Simulation summary

amorphous SiO<sub>2</sub> surface carrying 4.1 × 10¹⁴ OH/cm², band of the bend of OH bonded to Si (mixed with the Si-O stretch of OH bonded to Si; one mode per cell) at the reacting site before the step O-H* + (O)2HfCl2* → (O)3HfCl* + HCl (earlier: HfCl4 binds at O-H and loses Cl as HCl, then the grafted group loses Cl as HCl to another O-H), lateral cell size 1.5 nm² by rev-vdW-DF2 (remark: not checked against measurements; one small patch, and a learned potential made the glass) => infrared intensity (per cell, field normal to the surface) 21 km/mol
CH3C(O)CHCCHC(ads) → CH2C(O)CHCCHC(ads) + H(ads) on the Ru(0001) surface by rev-vdW-DF2 (remark: this method missed its lab check) => activation barrier from the adsorbed reactant 0.42 eV
Y-doped wurtzite Al<sub>0.75</sub>Sc<sub>0.25</sub>N with Y on 16.7% of cation sites, zero stress, one Al<sub>28</sub>Sc<sub>12</sub>Y<sub>8</sub>N<sub>48</sub> special quasirandom structure (SQS) by DFT (LDA) => longitudinal sound speed along c at open circuit 7.86 km/s
La_Hf substitution in the Ti<sub>3</sub>AlC(001)/amorphous HfO<sub>2</sub>/Ti<sub>3</sub>AlC(001) sandwich, 2.7 Å from the outermost electrode layer at interface 1, site with 1 Al + 5 O nearest neighbours, areal density 7.2×10¹³ cm⁻² by DFT-HSE06 (remark: one site in one model; run without spin; a hybrid's energy for a metal is a doubtful reference; not checked against measurements) => formation energy at the electrode's Fermi level (against double hcp La and hcp Hf) -0.84 eV
the gas-phase reaction BMe2Et → BHMe2 + C2H4 by r2SCAN-D4//ωB97M-V (remark: the same calculation in ωB97M-V missed its lab check; the saddle lies below the separated products) => activation enthalpy at 298 K (one step) 140.1 kJ/mol
gaseous RuF2, name: ruthenium difluoride by binary-encounter-Bethe (BEB) theory on Hartree-Fock orbitals with an ωB97M-V threshold (remark: not checked against measurements; Hartree-Fock's electronic state may differ from DFT's) => electron-impact ionization rate coefficient (Maxwellian electrons, kT = 2 eV) 4.8e-17 m³/s, electron-impact ionization rate coefficient (Maxwellian electrons, kT = 3 eV) 5.3e-16 m³/s, electron-impact ionization rate coefficient (Maxwellian electrons, kT = 5 eV) 4.6e-15 m³/s, electron-impact ionization rate coefficient (Maxwellian electrons, kT = 10 eV) 3.1e-14 m³/s
Ge(100)-(2×1) with the dangling bond of every dimer atom saturated by one H, adsorbed product of the step Ge-H* + SiMe3(NMe2) → Ge-NMe2* + SiHMe3, at a coverage of 0.78/nm² by r2SCAN on r2SCAN+rVV10 geometries (remark: the product may have lower forms) => shift of the vacuum level by the adsorbate (relative to the adsorbate-free surface) -0.16 eV
GaAs (gallium arsenide), Ni<sub>i</sub> defect, 1 × 10²⁰ neutral defects per cubic centimeter by HSE06 (partly with r2SCAN force constants) + T-matrix and Boltzmann transport (remark: the same calculation in r2SCAN missed its lab check) => lattice thermal conductivity at 300 K (with only the defect's force-constant change, as if it had no mass) 32.3 W/(m K)